Computed values

[GGA-PBE] PdAuSn8 (C2), neutral H interstitial, 30-atom cell: density of states within about 0.4 eV of the Fermi level = 0.406 states/eV per atom
[MS2] ordered Ta0.75Nb0.25 (Fm-3m): density of states within about 0.4 eV of the Fermi level = 1.284 states/eV per atom
[GGA-PBEsol] Ir-Cu-Al compound IrCu5Al6 (Pmmm), iron substituting for copper (next to 8 Al, 5 Cu and 1 Ir), 1 in 10: density of states within about 0.4 eV of the Fermi level = 0.298 states/eV per atom, spin polarisation near the Fermi level = -3.30 %, net spin moment of the cell = 0.304 μB, largest spin moment on one atom = 0.299 μB
[r²SCAN] Hg-Li compound HgLi3 (Fm-3m): density of states within about 0.4 eV of the Fermi level = 0.400 states/eV per atom
[GGA-PBE] LiCu2P2 (I4/mmm), neutral P-on-Li antisite, 25-atom cell: density of states within about 0.4 eV of the Fermi level = 0.256 states/eV per atom
[rev-vdW-DF2] NbPt2Se6 (P-3m1), Bi substituting for Pt, 12.5% Bi: density of states within about 0.4 eV of the Fermi level = 0.387 states/eV per atom
[WC] Ti2Rh (I4/mcm), Ag substituting for Rh, 25% Ag: density of states within about 0.4 eV of the Fermi level = 1.580 states/eV per atom
[r²SCAN] CInNb2 MAX phase (P6_3/mmc), cadmium substituting for indium, 25% Cd: density of states within about 0.4 eV of the Fermi level = 0.406 states/eV per atom
[GGA-PBE] Hf-Ga-Sn compound Hf5GaSn3 (P6_3/mcm), titanium substituting for hafnium (8-fold site), 1 in 20: density of states within about 0.4 eV of the Fermi level = 0.559 states/eV per atom
[DFT-LDA] ordered SnS1.5Te0.5 (P3m1), arsenic substituting for tellurium, 1 in 4: density of states within about 0.4 eV of the Fermi level = 0.243 states/eV per atom
[GGA-PBE] Ti2SiGe (Pmmm), neutral Ge vacancy, 32-atom cell: density of states within about 0.4 eV of the Fermi level = 0.751 states/eV per atom
[r2SCAN+rVV10] PtS4Te4Zr3 (Pm), neutral sulfur-site vacancy (site 3 of 4), 24-atom cell: density of states within about 0.4 eV of the Fermi level = 0.290 states/eV per atom
[rev-vdW-DF2] ordered PdTeSe0.5S0.5 (P3m1), neutral selenium on the palladium site (next to 6 Te), 36-atom cell: density of states within about 0.4 eV of the Fermi level = 0.448 states/eV per atom
[r2SCAN+rVV10] LuBa2Cu3O6 (P4/mmm) (remark: doubtful): density of states within about 0.4 eV of the Fermi level = 0.327 states/eV per atom
[GGA-PBEsol] Al3InN3P (Cm), neutral indium on the aluminum site (site 1 of 3), 24-atom cell: density of states within about 0.4 eV of the Fermi level = 0.123 states/eV per atom
[r2SCAN+D3(BJ)] Hf2SSe2Te (P3m1), neutral S-on-Te antisite, 24-atom cell (remark: doubtful: the average over energy may be far from the value at the Fermi level itself, and can even change the other way): density of states within about 0.4 eV of the Fermi level = 0.259 states/eV per atom
[GGA-PBEsol] ordered Cs0.5Rb0.5W2O6 (F-43m): density of states within about 0.4 eV of the Fermi level = 0.503 states/eV per atom
[LAK] Fe-Co-Ni compound Fe3Co4Ni5 (Pm): density of states within about 0.4 eV of the Fermi level = 0.595 states/eV per atom, spin polarisation near the Fermi level = -58.22 %, largest spin moment on one atom = 3.052 μB
[GGA-PBE] B2C2Y (P4/mbm): density of states within about 0.4 eV of the Fermi level = 0.165 states/eV per atom
[r²SCAN] Sn2GeSi (P3m1): density of states within about 0.4 eV of the Fermi level = 0.119 states/eV per atom
[GGA-PBE] zirconium telluride (ZrTe2) (P-3m1), tantalum substituting for zirconium, under +1.5% of biaxial strain in the (0001) plane, 11.1% Ta: density of states within about 0.4 eV of the Fermi level = 0.361 states/eV per atom
[GGA-PBEsol] hafnium tantalum carbide (HfTaC2) (R-3m), scandium substituting for tantalum, 25% Sc: density of states within about 0.4 eV of the Fermi level = 0.211 states/eV per atom
[r2SCAN+SOC] C3Ge3Si5Sn (P1): density of states within about 0.4 eV of the Fermi level = 0.087 states/eV per atom
[r²SCAN] CNZr2 (P4/mmm), neutral carbon self-interstitial, 32-atom cell: density of states within about 0.4 eV of the Fermi level = 0.241 states/eV per atom
[GGA-PBEsol] Hf3Nb2C5 (R-3m): density of states within about 0.4 eV of the Fermi level = 0.277 states/eV per atom, shear modulus (Hill average) = 205.9 GPa, Young's modulus (Hill average) = 495.6 GPa, elastic constant C11 = 544.0 GPa, elastic constant C12 = 133.0 GPa, elastic constant C13 = 158.2 GPa
[GGA-PBEsol] Br3PSc2 (P4/mmm), neutral phosphorus on the bromine site (2-fold site), 24-atom cell: density of states within about 0.4 eV of the Fermi level = 0.349 states/eV per atom
[GGA-PBE] lanthanum copper silicide (LaCuSi) (P6_3/mmc), tin substituting for silicon, 1 in 8: density of states within about 0.4 eV of the Fermi level = 0.578 states/eV per atom
[GGA-PBE] ordered CrMo0.25W0.75N2 (P-3m1) (remark: doubtful): density of states within about 0.4 eV of the Fermi level = 0.675 states/eV per atom
[DFT-LDA] zirconium molybdenum nitride (ZrMoN2) (P-6), lead substituting for zirconium (3-fold site), 16.7% Pb: density of states within about 0.4 eV of the Fermi level = 0.376 states/eV per atom
[vdW-DF-cx] barium germanide (BaGe5) (Imma), arsenic substituting for germanium (site 1 of 3), 5% As: density of states within about 0.4 eV of the Fermi level = 0.296 states/eV per atom
[GGA-PBEsol] ordered Ta0.25Nb0.75C (C2/m), hydrogen substituting for carbon (next to 4 Nb and 2 Ta), 6.25% H: density of states within about 0.4 eV of the Fermi level = 0.361 states/eV per atom
[GGA-PBE] Pt-Pd-Au compound PtPdAu2 (P2/m), neutral gold-site vacancy (next to 6 Au, 2 Pd and 4 Pt), 32-atom cell (remark: doubtful): density of states within about 0.4 eV of the Fermi level = 0.733 states/eV per atom